First-principles data

PBEsol run on NaCl-type MgO with 1 Be substituted for Mg per 16 formula units, (001) epilayer, -2% equibiaxial strain, Cm symmetry, pseudocubic axes chosen so that a ≤ b (remark: not checked against measurements; includes local shifts around the defects) finished: average polar displacement of Mg along a = 0.012 angstrom, polar displacement parallel to b averaged over magnesium sites = 0.012 angstrom, average polar shift of Mg in the c direction = 0.021 angstrom, ionic polarization calculated from formal charges = 9.7 μC/cm2
LDA run on NaCl-type MgO with 4 Be substituted for Mg per 16 formula units, lowest arrangement found, stress-free, space group Pmn21, pseudocubic axes a ≤ b ≤ c (remark: not checked against measurements; includes local shifts around the defects) finished: average polar displacement of Mg along a = 0.079 angstrom, polar displacement parallel to b averaged over magnesium sites = 0.079 angstrom, average polar shift of Mg in the c direction = 0.000 angstrom, ionic polarization calculated from formal charges = 41.7 μC/cm2